Formula; Symmetry; Method; Remark; Highest Γ-point phonon frequency [cm^-1]
Li2CaThTe4; P2/m; CAM-B3LYP; without LO-TO splitting; 225